Computed values

isolated neutral Cr–Pb diatomic system, lowest state identified, spin-unrestricted SCF / scalar-relativistic r2SCAN (remark: spin-contaminated, so the true ground state's may differ) / net number of unpaired spins (1.5 Å apart): 4 / net number of unpaired spins (1.6 Å apart): 4 / net number of unpaired spins (1.8 Å apart): 4 / net number of unpaired spins (2 Å apart): 4 / net number of unpaired spins (2.2 Å apart): 4 / net number of unpaired spins (2.4 Å apart): 4
isolated neutral Zn–Sb diatomic system, lowest state identified, spin-unrestricted SCF / scalar-relativistic r2SCAN / net number of unpaired spins (0.3 Å apart): 1 / net number of unpaired spins (0.4 Å apart): 1 / net number of unpaired spins (0.45 Å apart): 1 / net number of unpaired spins (0.5 Å apart): 1 / net number of unpaired spins (0.6 Å apart): 1 / net number of unpaired spins (0.7 Å apart): 1
isolated neutral Ge–Re diatomic system, lowest state identified, spin-unrestricted SCF / scalar-relativistic Hartree-Fock (remark: unlike r2SCAN's) / net number of unpaired spins (1.5 Å apart): 5
an isolated pair of neutral Co and Ba atoms, lowest electronic state found, spin-unrestricted / scalar-relativistic MP2 (remark: less sure, as one determinant describes the pair poorly; unlike r2SCAN's) / net number of unpaired spins (2 Å apart): 3
isolated neutral Ar–Pt diatomic system, lowest state identified, spin-unrestricted SCF / scalar-relativistic r2SCAN / net number of unpaired spins (0.7 Å apart): 0.00 / net number of unpaired spins (0.8 Å apart): 0.00 / net number of unpaired spins (0.9 Å apart): 0.00 / net number of unpaired spins (1 Å apart): 0.00 / net number of unpaired spins (1.1 Å apart): 0.00 / net number of unpaired spins (1.2 Å apart): 0.00
isolated neutral As–Ru diatomic system, lowest state identified, spin-unrestricted SCF / scalar-relativistic ωB97M-V (remark: unlike r2SCAN's) / net number of unpaired spins (0.8 Å apart): 1 / net number of unpaired spins (2 Å apart): 1
an isolated pair of neutral N and La atoms, lowest electronic state found, spin-unrestricted / scalar-relativistic MP2 (remark: unlike r2SCAN's) / net number of unpaired spins (0.8 Å apart): 0.00
system of two uncharged Nb atoms in free space, lowest state identified, spin-unrestricted SCF / scalar-relativistic r2SCAN (remark: spin-contaminated, so the true ground state's may differ) / net number of unpaired spins (0.45 Å apart): 0.00 / net number of unpaired spins (0.5 Å apart): 0.00 / net number of unpaired spins (2 Å apart): 0.00